Calculated properties

r²SCAN+rVV10 predicts that a surface Ti atom (bonded to 5 N, and to Cl of the adsorbate; level with the adsorbate-free surface's top heavy atom; one of 5 alike) beside reacted WCl6 (split into Cl4W (on N and Ti) and 2 × Cl (on Ti)) on pristine TiN(100) (coverage 0.86 per nm²) (remark: other products may be lower) has a shortest Ti–N bond of 2.05 Å, a longest Ti-N bond distance of 2.18 Å and a Ti–Cl bond length to the adsorbate of 2.47 Å.